First-principles data

Calculations on the (114) face of NaAg7Ta4Nb4O24 in I4mm, tetragonal with r²SCAN (remark: perhaps lowered by a distortion) yield an E_surf of 1.01 J m-2.
Calculations on the (301) face of LiAu2Si in Pnma, orthorhombic with r²SCAN yield an E_surf of 0.71 J m-2.